First-principles data

[r²SCAN] aluminum sulfide Al2S3 (space group R-3c, rhombohedral): computed band gap = 2.88 eV [lab value: Al2S3 (α, P61): band gap 4.1 eV (300 K)]
[r2SCAN+U] calcium manganese vanadium oxide Ca2MnVO4 (space group P2/m, monoclinic): computed band gap = 2.49 eV